| crystal | symmetry | theory | remark | ΔEf [eV atom⁻¹] |
|---|---|---|---|---|
| SnMn₂S₆ | P3̄m1 | LDA | doubtful: it includes the strain energy of another functional's geometry | -0.5 |
| ordered In₀.₅Al₀.₅Se | C2/c | MACE-MPA-0 (machine-learned potential) | - | -0.7 |